First-principles data

α-cristobalite SiO2(101) with 4.9 single silanols per nm², band of the Si-O stretch of O bonded to Hf and Si (mixed with the Hf-O stretch of O bonded to Hf and Si; one mode per cell) at the reacting site before the step O-Hf(C5H5)2Cl* + H2O → O-Hf(C5H5)2(OH)* + HCl (earlier: HfCp2Cl2 binds at O-H and loses Cl as HCl), 1.6 nm² cell / r2SCAN+rVV10 / average bond length for the stretching mode 1.603 Å / longitudinal Cartesian force constant between the bonded atoms 26.4 eV/Å² / contribution of the assigned motion to the band 68 %